Task: estimate the r²SCAN result for Ti2Au3 in #63.
Answer: formation energy per atom -0.48 eV per atom

Q: What does optB88-vdW give for ordered Hf0.25Ti0.25Zr0.5Te2 in #5?
A: The formation energy per atom is -0.86 eV per atom.

Q: What does r²SCAN give for TiMo4Cu in #216?
A: The formation energy per atom is 0.41 eV per atom.

Q: What does SevenNet-0+D3(BJ) (machine-learned potential) give for AsSeF in #4?
A: The formation energy per atom is -0.84 eV per atom.

Q: What does SevenNet-0+D3(BJ) (machine-learned potential) give for Ba2HgSe2F2 in #115?
A: The formation energy per atom is -2.36 eV per atom.

Task: estimate the r²SCAN+rVV10 result for IrMo4Al5 in #123.
Answer: formation energy per atom -0.23 eV per atom

Q: What does WC give for ordered Cd0.5Zn0.5Se0.25Te0.75 in #25 (remark: doubtful: it includes the strain energy of another functional's geometry)?
A: The formation energy per atom is -0.42 eV per atom.

Task: estimate the PET-MAD-S 1.6 (machine-learned potential) result for BaSbAs in #11.
Answer: formation energy per atom -0.96 eV per atom

Task: estimate the r²SCAN result for CoTiN2 in #156.
Answer: formation energy per atom -0.79 eV per atom

Q: What does optB88-vdW give for MgZrTe2 in #194?
A: The formation energy per atom is -0.84 eV per atom.

Q: What does MACE-MPA-0 (machine-learned potential) give for CsMg3CdBi3 in #25?
A: The formation energy per atom is -0.30 eV per atom.

Q: What does SCAN+rVV10 give for MgGeO3 in P21/m (remark: doubtful: it includes the strain energy of another functional's geometry)?
A: The formation energy per atom is -2.39 eV per atom.
In the lab, MgGeO3 (phase not stated) shows a formation enthalpy of -1208.3 kJ/mol (298 K).

Task: estimate the PBEsol result for Co2HfZr2S8 in #12.
Answer: formation energy per atom -1.16 eV per atom

Task: estimate the PBEsol result for UPt5Al2 in #139.
Answer: formation energy per atom -0.80 eV per atom

Q: What does PBE+U give for NaMnHf2F11 in #12?
A: The formation energy per atom is -3.84 eV per atom.

Q: What does rVV10 give for CH3BCl5NSi in #11?
A: The formation energy per atom is -0.88 eV per atom.

Q: What does vdW-DF-cx give for MgRhSi2 in P21/m (remark: doubtful: it includes the strain energy of another functional's geometry)?
A: The formation energy per atom is -0.46 eV per atom.

Q: What does PBEsol give for NiGe in #139?
A: The formation energy per atom is -0.23 eV per atom.

Task: estimate the HSE06 result for Co2Pt4AuPd in P4mm (remark: doubtful: it includes the strain energy of another functional's geometry).
Answer: formation energy per atom -0.26 eV per atom

Q: What does rev-vdW-DF2 give for SbPTe in P4/nmm (remark: doubtful: it includes the strain energy of another functional's geometry)?
A: The formation energy per atom is 0.25 eV per atom.

Task: estimate the PBEsol result for InAlNSb in P21/m.
Answer: formation energy per atom -0.28 eV per atom

Task: estimate the optB86b-vdW result for VCo7 in #187 (remark: doubtful: it includes the strain energy of another functional's geometry).
Answer: formation energy per atom -0.06 eV per atom

Q: What does AM05 give for Ru3PtPdNi7 in #47 (remark: doubtful: it includes the strain energy of another functional's geometry)?
A: The formation energy per atom is 0.18 eV per atom.

Q: What does r²SCAN+D3(BJ) give for SrSb4O6Br2 in I4/mmm?
A: The formation energy per atom is -1.59 eV per atom.